Calculations on Ru substituting for Mn in Cu2Sb-type MnAlGe [P4/nmm] (1 in 8) with HSE yield an electronic DOS in a window of about ±0.4 eV centered on the Fermi energy of 0.292 states/eV per atom, a spin polarisation in the vicinity of the Fermi level of -20.78 %, a net spin magnetization integrated over the cell of 22.93 Bohr magnetons and a largest single-site spin moment (m_max) of 3.574 Bohr magnetons.

Calculations on Al3Au8 [R-3c, rhombohedral] with optPBE-vdW yield an electronic DOS in a window of about ±0.4 eV centered on the Fermi energy of 0.203 states/eV per atom.

With HSE, we obtain for Ag substituting for Rh (next to 1 Co and 6 La) in La6Rh2CoPt [R3] (1 in 8) an electronic DOS in a window of about ±0.4 eV centered on the Fermi energy of 0.608 states/eV per atom.

With LDA, we obtain for N substituting for C in Pb2CGe [R3m] (25% N) an electronic DOS in a window of about ±0.4 eV centered on the Fermi energy of 0.259 states/eV per atom.

With HSE, we obtain for Ir3Y5 [Cc, monoclinic] an electronic DOS in a window of about ±0.4 eV centered on the Fermi energy of 0.555 states/eV per atom.

With SOGGA, we obtain for Rh substituting for Ir (next to 12 Ir) in Ir3Cu [P4/mmm] (16.7% Rh) an electronic DOS in a window of about ±0.4 eV centered on the Fermi energy of 0.891 states/eV per atom.

With LDA, we obtain for theta-Al2Cu [I4/mcm] an electronic DOS in a window of about ±0.4 eV centered on the Fermi energy of 0.339 states/eV per atom.

With HSE06+D3(BJ), we obtain for Sn2TaS3Te2Se [Cm, monoclinic] an electronic DOS in a window of about ±0.4 eV centered on the Fermi energy of 0.221 states/eV per atom.